First-principles data

Crystal  Space group  System  Theory  Remark  Result
gaseous CaF  -  name: calcium monofluoride  ωB97X-D3(BJ)  -  zero-point energy 0.036 eV; harmonic wavenumber 583 cm-1
interstitial Cl in amorphous In-Ga-Zn oxide (In:Ga:Zn = 1:2:1)  -  charge -1, as a chloride ion, with Cl bonded to Ga at 2.32 Å, Zn at 2.70 Å, Zn at 2.79 Å  DFT (r2SCAN)  a learned potential made the glass  highest harmonic wavenumber of the defect's atoms, with the host held 296 cm-1; Bader charge of that Cl -0.68 e
gas-phase reaction Zr(NMe2)3(dmp) → Zr(NMe2)3 + dmp  -  dmp: 3-dimethylaminopropyl  a collision-limit estimate on ωB97M(2)//PBE0-D3(BJ)  not checked against measurements  log10 of an upper bound on the high-pressure rate constant in s⁻¹ (200 °C) -16.5; log10 of an upper bound on the high-pressure rate constant in s⁻¹ (300 °C) -9.8; log10 of an upper bound on the high-pressure rate constant in s⁻¹ (400 °C) -5.2
Cl on O's site in amorphous In-Zn oxide (In:Zn = 2:1)  -  mean over sites  DFT (r2SCAN)  a learned potential made the glass; not checked against measurements; some sites trap no further electrons; some of its traps are shallow in r2SCAN, and may ionise in a larger cell  transition level below conduction band (+1/-1) -1.24 eV
Mg-doped rutile TiO2 with 1 Mg replacing Ti and 1 O vacancy per 16 formula units  -  lowest-energy arrangement identified, zero stress, space group Cm (No. 8), axes of the ideal rutile cell with a ≤ b  r2SCAN+rVV10  not checked against measurements; undoped rutile TiO2 comes out much too soft; includes local shifts around the defects  mean polar displacement of Ti along a 0.020 Å; mean polar displacement of Ti along b 0.020 Å; mean polar displacement of Ti along c 0.044 Å
CN adsorbed on the Al/Sc termination of Al3Sc(111)  -  -  rev-vdW-DF2  the surface itself rearranges  shortest bond from adsorbate C to surface Al 2.00 Å; shortest bond from adsorbate C to surface Sc 2.21 Å; shortest bond from adsorbate N to surface Al 1.95 Å; shortest bond from adsorbate N to surface Sc 2.17 Å; C-N bond length within the adsorbate 1.39 Å
bare TiN(100) versus methylated amorphous SiO2 (a model of SiOCH), with 2.8 Si-CH3 and 1.4 OH per nm²  -  initial uptake of bis(ethylcyclopentadienyl)ruthenium after the inhibitor trimethoxy(phenyl)silane (100 Pa; a full layer wherever it stays), gas-phase precursor at a pressure of 10 Pa  transition-state theory on optB88-vdW//r2SCAN+rVV10 (no better than guessing on published processes)  r2SCAN+rVV10 missed its lab check on sticking probabilities; first steps on ideal surfaces, not a film's selectivity; one patch of a glass that a learned potential made; the limits are for a further step that takes 1 s or no time; the slab may have a lower form; this approach missed its lab check on selectivity; uptake on SiOCH may be too high; uptake on TiN(100) may be too low  lower limit of log10 of the uptake rate on TiN(100) over that on SiOCH (250 °C) 8.8; lower limit of log10 of the uptake rate on TiN(100) over that on SiOCH (350 °C) 6.6; upper limit of log10 of the uptake rate on TiN(100) over that on SiOCH (250 °C) 11.1; upper limit of log10 of the uptake rate on TiN(100) over that on SiOCH (350 °C) 8.6
gas-phase dissociation ZrCl4(NMe3)⁺ (in loosely held pieces) → ZrCl3(NMe3)⁺ + Cl  -  -  ωB97M-V//ωB97X-D3(BJ)  not checked against measurements  dissociation energy at 0 K 2.01 eV
gaseous MoEtCl5  -  -  PBE0-D3(BJ)  -  Mo-C distance (centre to ligand) 2.195 Å; shortest Mo-Cl distance (centre to ligand) 2.247 Å; longest Mo-Cl distance (centre to ligand) 2.388 Å; intrinsic atomic orbital charge on the central Mo 1.24 e; Bader charge on the central Mo 2.12 e
gas-phase reaction Al(CH3CH(CH2)CH3)2I → AlI + CH3CH(CH3)CH2CH2CH(CH3)CH3  -  -  ωB97M-V//PBE0-D3(BJ)  not checked against measurements  reaction enthalpy at 298 K 89.9 kJ/mol
CuP10  P-1  -  RPBE//rev-vdW-DF2  not checked against measurements  harmonic enthalpy of formation at 298 K (from solid Cu and black phosphorus) -0.094 eV/atom
amorphous In-Ga-Zn oxide (In:Ga:Zn = 2:1:2)  -  Zn atom (bonded to 4 O; 2.59 Å from the defect) at interstitial H (charge -1; as a hydroxyl; nearest metals Zn at 2.6 Å, In at 2.7 Å, In at 2.7 Å, In at 2.8 Å and Zn at 3.0 Å)  DFT (r2SCAN)  not checked against measurements; a learned potential made the glass; metals trap two of the electrons, and in HSE06 such forms are almost never as stable as charge +1; includes a lasting rearrangement of the glass; without the cell's charged background, about 0.2 eV higher per unit of positive charge; with the core hole its sign may differ  initial-state Zn 1s binding-energy shift (relative to its element's mean in the defect-free film) -0.54 eV; initial-state Zn 1s binding-energy shift (relative to the same atom without the defect) 0.02 eV
amorphous indium gallium zinc oxide with an atomic ratio of In:Ga:Zn = 1:4:1  -  O atom (neighbours Zn at 1.94 Å (which has 4 O), In at 2.04 Å (5 O), In at 2.11 Å (6 O); 2.64 Å from the defect) at interstitial H (charge -1; as H on metal; nearest metals Ga at 1.6 Å, Ga at 2.9 Å, Ga at 3.1 Å, In at 3.2 Å and In at 3.2 Å)  HSE06 on r2SCAN geometries  such values missed their lab check; a learned potential made the glass; usually not the lowest form at this charge; includes a lasting rearrangement of the glass  quadrupole coupling C_Q of ¹⁷O 5.52 MHz; field-gradient asymmetry η 0.23
bare Cu(111) as against amorphous HfO2 with 6.7 × 10¹⁴ OH/cm²  -  initial uptake of tetrakis(tert-butoxo)hafnium after the inhibitor acetylacetone (enol) (100 Pa; a full layer wherever it stays), gas-phase precursor at a pressure of 10 Pa  transition-state theory on rev-vdW-DF2//r2SCAN+rVV10 (no better than guessing on published processes)  this method missed its lab check on sticking probabilities; first steps on ideal surfaces, not a film's selectivity; one patch of a glass that a learned potential made; the limits are for a further step that takes 1 s or no time; this approach missed its lab check on selectivity; uptake on Cu(111) may be too high; uptake on HfO2 may be too low  lower limit of log10 of the uptake rate on Cu(111) over that on HfO2 (150 °C) 40.5; lower limit of log10 of the uptake rate on Cu(111) over that on HfO2 (250 °C) 31.3; upper limit of log10 of the uptake rate on Cu(111) over that on HfO2 (150 °C) 49.7; upper limit of log10 of the uptake rate on Cu(111) over that on HfO2 (250 °C) 41.7
gaseous TiCl2(NH2)  -  name: amidodichlorotitanium  binary-encounter-Bethe (BEB) theory on Hartree-Fock orbitals with an ωB97M-V threshold  not checked against measurements; Hartree-Fock's electronic state may differ from DFT's  peak total electron-impact ionization cross section 11.9 Å²; electron energy at the peak of the ionization cross section 74 eV
amorphous indium gallium oxide with an atomic In:Ga ratio of 2:1  -  In atom (neighbours O at 2.03, 2.07, 2.16, 2.19 and 2.21 Å; nearest metal Ga at 2.96 Å; 2.46 Å from the defect) at an O vacancy (charge +1; the missing O was bonded to 4 In; nearest metals In at 2.1 Å, In at 2.2 Å, In at 2.4 Å, In at 2.5 Å and Ga at 3.4 Å)  HSE06 on r2SCAN geometries  not checked against measurements; a learned potential made the glass; it may ionize in a larger cell; this method's Ga and In couplings were 30 to 70% too small in two measured radicals; the isotropic part lacks core polarization; this form is never the stable one in HSE06  isotropic ¹¹⁵In hyperfine coupling 249 MHz; principal ¹¹⁵In hyperfine value (smallest in size) 243 MHz; principal ¹¹⁵In hyperfine value (middle in size) 243 MHz; principal ¹¹⁵In hyperfine value (largest in size) 261 MHz
2×1-reconstructed Si(001) with all other surface sites terminated by H  -  reaction Si2Cl6(g) → Si2Cl5* + Cl* (dissociative adsorption) at the two atoms of one dimer (bare Si and bare Si), lateral cell size 2.36 nm²  HSE06-D3(BJ)//r2SCAN+rVV10  not checked against measurements  adsorption energy before reaction (negative if bound) -0.74 eV; reaction energy (from the separated reactants to the product) -3.04 eV
amorphous Si2N2O  -  reaction Si-N + H2O → Si-OH + H-N of one molecule with one Si-N bond, lowest found in a search over such bonds  r2SCAN+rVV10  barely checked against measurements; a learned potential made the glass; probably about 0.2 eV too low, to judge by coupled cluster on molecules  transition-state energy (relative to the free gas and the empty glass) -0.06 eV
clean (10-10)-oriented AlN surface  -  surface Al atom (bonded to 3 N, and to O of the adsorbate; 0.1 Å above the adsorbate-free surface's top heavy atom; one of 2 alike) beside reacted H2O2 (split into O2 (on Al) and 2 × H (on N)), surface coverage 1.08 nm⁻²  r2SCAN ΔSCF on r2SCAN+rVV10 geometries  its lab check passed, but had no case like this; its calibration, in a metal, may not carry over; other products may be lower  core-level Al 2p3/2 binding energy (from the vacuum level of the adsorbate-free surface, calibrated to one measured line) 77.79 eV
a free-standing (010) film of 6 cation layers cut from monoclinic (P21/c) ZrO2  -  with 1 NH3 taken up on each face per 27 Å² cell  one-shot HSE06 on r2SCAN+rVV10 orbitals and geometries  this method missed its lab check; sensitive to the arrangement of H; the k-mesh can miss a band edge  ionisation energy (from the bulk band edge, mean of both faces) 7.39 eV
amorphous Si3N4 with 4.3×10¹⁴ cm⁻² NH2 and 4.3×10¹⁴ cm⁻² NH  -  reaction N-H* + SnCl4 → N-SnCl3* + HCl, 1.16 nm² supercell, gas pressure 10 Pa  transition-state theory on optB88-vdW//r2SCAN+rVV10  r2SCAN+rVV10 missed its lab check on sticking probabilities; its edge-sharing tetrahedra may be unusually reactive; one patch of a glass that a learned potential made; the saddle may be that of another motion; the slab has a lower form  Arrhenius activation energy of the reaction from the adsorbed state (250 °C) 0.69 eV; log10 of the rate constant of the reaction from the adsorbed state in s⁻¹ (250 °C) 6.9; log10 of the reverse rate constant in s⁻¹ (250 °C) 12.7; log10 of the reaction probability per collision (250 °C) 0.0
the aqueous oxidation of the Ge-H bond of GeH(GeH3)2-H (a cluster model of germanium) by ClO⁻  -  3 further explicit waters, etchant at 1 mol/L, one-step oxidation  LC-ωPBE-D3(BJ)/SMD//B3LYP-D4  this method missed its lab check; the change with temperature is unreliable; B3LYP-D4 and ωB97M-V disagree, so the saddle may be misplaced; ωB97M-V's barriers for Ge and SiGe are far above those from measured etch rates  log10 of the Eyring rate per bond in s⁻¹ (80 °C, 1 mol/L of etchant) -11.2
single Al atom on free-standing monolayer 1H-WS2 with a single W vacancy  -  -  HSE06+rVV10 on r2SCAN+rVV10 geometries  the same calculation in r2SCAN+rVV10 missed its lab check  binding energy (at its deepest site, against the free atom, positive if bound) 8.09 eV; energy relative to an adatom on the pristine sheet (at its deepest site) -6.94 eV
RuAl (ruthenium monoaluminide)  Pm-3m, no. 221  S bound to the Al vacancy, S adjacent to 8 Ru and 6 Al, including the cost of creating the vacancy, H2S as S source with H2 as by-product, elemental reservoir for the removed Al  r2SCAN+rVV10 on rescaled r2SCAN geometries  not checked against measurements  solution energy (without zero-point energy) 1.40 eV; solution energy (with zero-point energy from r2SCAN) 1.30 eV
bare cubic TaN(100), distorted  -  S atom (in F2S; bonded to 2 F, and to Ta of the surface) of reacted SF6 (split into F2S (on Ta) and 4 × F (on Ta)), coverage 0.65 per nm²  r2SCAN+rVV10  the thin slab distorts; the surface is metastable, as it has a lower form; other products may be lower  bond length S-F 1.59 Å; bond length S-Ta (to the surface) 2.57 Å; height above the adsorbate-free surface's top heavy atom 1.9 Å
underdense amorphous InGaZnO4 of density 5.24 g/cm³  -  In atom (neighbours O at 2.02, 2.11, 2.11 and 2.19 Å; nearest metal Ga at 3.12 Å; 1.82 Å from the defect) at an O vacancy holding one H (charge 0; as H on metal; the missing O was bonded to 2 In and 1 Zn; nearest metals In at 1.8 Å, In at 1.9 Å, Zn at 2.2 Å, Zn at 2.5 Å and In at 3.5 Å)  DFT (r2SCAN)  not checked against measurements; a learned potential made the glass; this method's Ga and In couplings were 30 to 70% too small in two measured radicals; the isotropic part lacks core polarization; this form is never the stable one in HSE06  isotropic ¹¹⁵In hyperfine coupling 597 MHz; principal ¹¹⁵In hyperfine value (smallest in size) 552 MHz; principal ¹¹⁵In hyperfine value (middle in size) 558 MHz; principal ¹¹⁵In hyperfine value (largest in size) 681 MHz
Σ99 (557)[1-10] symmetric tilt grain boundary in fcc Cu  -  -  DFT (r2SCAN)  this method missed its lab check; a lower structure may exist; may depend on the cell's size  grain boundary energy 0.643 J/m²; excess volume per area 0.03 Å
gas-phase reaction W(NtBu)2(NMe2)2 + H2O → W(NtBu)2(NMe2)(OH) + HNMe2  -  -  transition-state theory on ωB97M(2)//PBE0-D3(BJ)  not checked against measurements; the barrier from the reactants' complex may be much higher  log10 of the rate per molecule in s⁻¹ under 100 Pa of the co-reactant (200 °C) -1.4; log10 of the rate per molecule in s⁻¹ under 100 Pa of the co-reactant (300 °C) -0.9; log10 of the rate per molecule in s⁻¹ under 100 Pa of the co-reactant (400 °C) -0.6
CoSi2 (cobalt disilicide)  Fm-3m, no. 225  -  PBEsol on rescaled r2SCAN geometries  not checked against measurements  bulk ballistic conductance per area at 300 K (along [110]) 0.804 ×10¹⁵ S/m²
Si(nPr)(OMe)3 adsorbed on bare Co(0001)  -  adsorbed without dissociation, 0.68/nm²  r2SCAN+rVV10  this method missed its lab check  adsorption energy (negative if bound) -1.50 eV
subsurface F_i in Pt(111)  -  F in its lowest-energy position at depths up to 2.15 Å, 2.1 atoms nm⁻²  rev-vdW-DF2  metastable, as a structure with a displaced host atom lies lower  largest displacement of a host atom 1.02 Å; strain energy of the host lattice 2.20 eV
an isolated pair of neutral O and Zn atoms  -  lowest electronic state found, spin-unrestricted  scalar-relativistic r2SCAN  -  net number of unpaired spins (0.9 Å apart) 0.00; net number of unpaired spins (1 Å apart) 0.00; net number of unpaired spins (1.1 Å apart) 0.00; net number of unpaired spins (1.2 Å apart) 0.00; net number of unpaired spins (1.3 Å apart) 0.00; net number of unpaired spins (1.4 Å apart) 0.00